Calculated properties

Task: estimate the PBE result for Cr3Mo3CN5 [P3m1, No. 156].
Answer: density of states N(E) averaged over approximately EF ± 0.4 eV 0.665 states/eV per atom, electron spin polarization in an energy window around EF 35.04 % and largest local magnetic moment (spin contribution) 2.620 Bohr magnetons

Q: What does WC give for Ta3TiSi8 [C222] (+2.4% uniaxial strain along [010], other dimensions held)?
A: The density of states N(E) averaged over approximately EF ± 0.4 eV is 0.321 states/eV per atom, the strain energy is 9.278 meV per atom and the uniaxial tensile stress (negative in compression) is 8.469 GPa.

Q: What does PBE give for NiCr2Se4 [Fd-3m, No. 227] (remark: doubtful)?
A: The density of states N(E) averaged over approximately EF ± 0.4 eV is 0.547 states/eV per atom, the electron spin polarization in an energy window around EF is 58.15 % and the largest local magnetic moment (spin contribution) is 2.667 Bohr magnetons.

Q: What does PW91 give for NbZrSi2O8 [I-4, No. 82] (remark: doubtful)?
A: The density of states N(E) averaged over approximately EF ± 0.4 eV is 0.243 states/eV per atom.

Task: estimate the PBEsol result for ordered MnGa0.5Al0.5Sn [P4mm, No. 99] (spins ferromagnetic).
Answer: density of states N(E) averaged over approximately EF ± 0.4 eV 0.573 states/eV per atom, electron spin polarization in an energy window around EF -5.64 % and largest local magnetic moment (spin contribution) 2.279 Bohr magnetons

Q: What does PBE+D3(BJ) give for VReS4 [P-3m1, No. 164] (+1.5% biaxial strain in the (0001) plane, other dimensions held)?
A: The density of states N(E) averaged over approximately EF ± 0.4 eV is 0.681 states/eV per atom, the electron spin polarization in an energy window around EF is -6.38 %, the largest local magnetic moment (spin contribution) is 0.607 Bohr magnetons, the strain energy is 3.816 meV per atom and the average in-plane stress (tensile positive) is 2.331 GPa.

Q: What does PBE give for ordered VS0.5Se1.5 [P-3m1, No. 164]?
A: The density of states N(E) averaged over approximately EF ± 0.4 eV is 0.415 states/eV per atom, the electron spin polarization in an energy window around EF is -18.00 % and the largest local magnetic moment (spin contribution) is 1.210 Bohr magnetons.

Q: What does r2SCAN give for Ni5AuZn6 [Pmmm, No. 47] (-0.5% uniaxial strain along [100])?
A: The density of states N(E) averaged over approximately EF ± 0.4 eV is 0.318 states/eV per atom.

Task: estimate the r2SCAN+rVV10 result for MnFe2Co4Ni5 [Pmmm, No. 47] (+3.6% uniaxial strain along [001]).
Answer: density of states N(E) averaged over approximately EF ± 0.4 eV 0.695 states/eV per atom, electron spin polarization in an energy window around EF -53.83 % and largest local magnetic moment (spin contribution) 3.233 Bohr magnetons

Task: estimate the PBEsol result for TiTa2WAl8 [Imm2].
Answer: density of states N(E) averaged over approximately EF ± 0.4 eV 0.519 states/eV per atom

Task: estimate the PBEsol result for ZrMoN2 [C2/m] (+1.6% biaxial strain in the (001) plane) (remark: doubtful: the average over energy may be far from the value at the Fermi level itself, and can even change the other way).
Answer: density of states N(E) averaged over approximately EF ± 0.4 eV 0.389 states/eV per atom

Task: estimate the PBEsol result for Nb3NiSe6 [P6322, No. 182] (remark: not the ground state).
Answer: density of states N(E) averaged over approximately EF ± 0.4 eV 0.626 states/eV per atom, electron spin polarization in an energy window around EF -1.19 % and largest local magnetic moment (spin contribution) 0.492 Bohr magnetons

Task: estimate the LDA result for Sc7CCl12 [R-3, No. 148] (at 8 GPa).
Answer: density of states N(E) averaged over approximately EF ± 0.4 eV 0.318 states/eV per atom

Q: What does WC give for LuCu6Al6 [Immm]?
A: The density of states N(E) averaged over approximately EF ± 0.4 eV is 0.280 states/eV per atom.

Task: estimate the PBEsol result for Mn3SnN [P-4m2, No. 115].
Answer: density of states N(E) averaged over approximately EF ± 0.4 eV 0.910 states/eV per atom and largest local magnetic moment (spin contribution) 2.210 Bohr magnetons
Experimentally, Mn3SnN (T1 tetragonal (c/a > 1)) has an ordered moment of 3.5 μB (for Mn, Mn(III) site, approximate, preliminary data, neutron diffraction).

Q: What does PBE+D3(BJ) give for SbB7N8 [Cm, No. 8] (+0.75% uniaxial strain along [010]) (remark: doubtful: the k-mesh, or the interpolation on it, may be too coarse)?
A: The density of states N(E) averaged over approximately EF ± 0.4 eV is 0.056 states/eV per atom, the strain energy is 0.284 meV per atom and the uniaxial tensile stress (negative in compression) is 2.322 GPa.

Q: What does rev-vdW-DF2 give for Ge3Ga2Te6 [R3m, No. 160] (+3% biaxial strain in the (0001) plane)?
A: The density of states N(E) averaged over approximately EF ± 0.4 eV is 0.364 states/eV per atom, the strain energy is 11.90 meV per atom and the average in-plane stress (tensile positive) is 2.214 GPa.

Task: estimate the r2SCAN result for ZrTa2C3 [Immm, No. 71].
Answer: density of states N(E) averaged over approximately EF ± 0.4 eV 0.271 states/eV per atom

Q: What does PBEsol give for HfWTi2O8 [Cmm2, No. 35]?
A: The density of states N(E) averaged over approximately EF ± 0.4 eV is 0.417 states/eV per atom, the electron spin polarization in an energy window around EF is 29.85 % and the largest local magnetic moment (spin contribution) is 0.619 Bohr magnetons.

Q: What does r2SCAN give for Ti3NbO8 [Immm, No. 71] (remark: doubtful)?
A: The density of states N(E) averaged over approximately EF ± 0.4 eV is 0.357 states/eV per atom.

Q: What does PBEsol give for Pd2Pt6GeSi7 [Pm] (on the lattice of Pd2Ni6GeSi7)?
A: The density of states N(E) averaged over approximately EF ± 0.4 eV is 0.224 states/eV per atom.

Q: What does r2SCAN give for ordered Ta5Ge1.5Si1.5 [Fmm2, No. 42] (+2.4% uniaxial strain along [100])?
A: The density of states N(E) averaged over approximately EF ± 0.4 eV is 0.348 states/eV per atom.

Task: estimate the PBE result for MoTeO6 [Pmn21] (+2% biaxial strain in the (010) plane) (remark: doubtful).
Answer: density of states N(E) averaged over approximately EF ± 0.4 eV 0.203 states/eV per atom

Task: estimate the PBE result for Ta3Nb3CN5 [Cm] (-0.8% biaxial strain in the (001) plane).
Answer: density of states N(E) averaged over approximately EF ± 0.4 eV 0.266 states/eV per atom